Compound  Symmetry  Case  Theory  Remark  Effective mass of electrons [m_e]
ordered Sc₀.₅Al₀.₅N  R3m  at 16 GPa  r²SCAN  doubtful  1.54
Cu2Ga2Se2TeS  C2  -  DFT-LDA  -  0.06
Li1 Rb1 Te1  P6̄m2  -  GGA-PBEsol  -  0.25
Al5N2P3  Imm2  -  r²SCAN  -  0.41